DFT results

[PBE] FeSe, two-dimensional structure, -1.5% equibiaxial in-plane strain (remark: doubtful): density of states within about 0.2 eV of the Fermi level = 0.737 states/eV per atom, energy relative to the unstrained cell = 3.943 meV/atom, mean in-plane stress, positive in tension = -1.283 N/m
[r2SCAN+D3(BJ)] Hg2AsI [No. 160]: density of states within about 0.2 eV of the Fermi level = 0.064 states/eV per atom
[PBE] TiTaW2N4 [No. 10], under 2.5 GPa pressure: density of states within about 0.2 eV of the Fermi level = 0.528 states/eV per atom
[r²SCAN] rutile WO2 [No. 136]: density of states within about 0.2 eV of the Fermi level = 0.245 states/eV per atom
[PBEsol] Hg2BiCl [No. 160]: density of states within about 0.2 eV of the Fermi level = 0.205 states/eV per atom, mean Fermi velocity = 3.489 10⁵ m/s
[LAK] Cr3Si-type Nb3Rh, +3% [110] uniaxial strain: density of states within about 0.2 eV of the Fermi level = 0.584 states/eV per atom
[PBE] Ag2Cd [No. 139], (001) plane strained biaxially by +1.5%: density of states within about 0.2 eV of the Fermi level = 0.285 states/eV per atom
[PBE] Ag2FBr [No. 38], under 8 GPa pressure: density of states within about 0.2 eV of the Fermi level = 0.040 states/eV per atom
[PBE] Au2ClBr [No. 38]: density of states within about 0.2 eV of the Fermi level = 0.193 states/eV per atom, mean Fermi velocity = 3.599 10⁵ m/s
[rVV10] AlBP2 [No. 156]: density of states within about 0.2 eV of the Fermi level = 0.298 states/eV per atom
[LDA] VMoSSe3 [No. 156], in the unit cell of WMoSSe3 (remark: doubtful): density of states within about 0.2 eV of the Fermi level = 0.485 states/eV per atom, spin polarisation near the Fermi level = -5.39 %, largest spin moment on one atom = 0.274 μB
[PBE] TaTi3Si2Ge2 [Pmmm] (remark: doubtful: the average over energy may be far from the value at the Fermi level itself, and can even change the other way): density of states within about 0.2 eV of the Fermi level = 0.623 states/eV per atom
[PBEsol] rocksalt ZrN [No. 225]: density of states within about 0.2 eV of the Fermi level = 0.334 states/eV per atom, mean Fermi velocity = 10.19 10⁵ m/s
[PBE] HfZr2C3 [No. 164]: density of states within about 0.2 eV of the Fermi level = 0.147 states/eV per atom, Drude plasma energy (mean over directions) = 3.238 eV, Drude plasma energy (in the basal plane) = 3.226 eV, Drude plasma energy (along c) = 3.260 eV, resistivity times mean free path, ρλ (mean over directions) = 30.60 10⁻¹⁶ Ω m², resistivity times mean free path, ρλ (in the basal plane) = 31.04 10⁻¹⁶ Ω m²
[PW91] Mn3ZnO4 [No. 166]: density of states within about 0.2 eV of the Fermi level = 0.419 states/eV per atom, spin polarisation near the Fermi level = 56.72 %, largest spin moment on one atom = 4.153 μB
[LDA] PtAuRuAl [No. 47], under 9 GPa pressure: density of states within about 0.2 eV of the Fermi level = 0.831 states/eV per atom, mean Fermi velocity = 3.918 10⁵ m/s
[MS2] fluorite-type PtAl2: density of states within about 0.2 eV of the Fermi level = 0.386 states/eV per atom, mean Fermi velocity = 10.10 10⁵ m/s
[r²SCAN] Ni3Sb [No. 221]: density of states within about 0.2 eV of the Fermi level = 0.844 states/eV per atom, mean Fermi velocity = 2.792 10⁵ m/s
[PBE] C15 CaNi2 [Fd-3m]: density of states within about 0.2 eV of the Fermi level = 0.878 states/eV per atom
[LDA] Ni3Sn-type Ti3In (remark: doubtful): density of states within about 0.2 eV of the Fermi level = 0.838 states/eV per atom
[PBE+D3(BJ)] Cu4SeTe3 [No. 99]: density of states within about 0.2 eV of the Fermi level = 0.548 states/eV per atom
[PBEsol] Ti2CN [R-3m], +0.75% biaxial strain in the (0001) plane: density of states within about 0.2 eV of the Fermi level = 0.311 states/eV per atom, mean Fermi velocity = 6.256 10⁵ m/s
[WC] AuInSn [No. 216], in the unit cell of PtInSn: density of states within about 0.2 eV of the Fermi level = 0.294 states/eV per atom, mean Fermi velocity = 11.27 10⁵ m/s
[PBEsol] BiSe3 [No. 160]: density of states within about 0.2 eV of the Fermi level = 0.689 states/eV per atom, mean Fermi velocity = 6.317 10⁵ m/s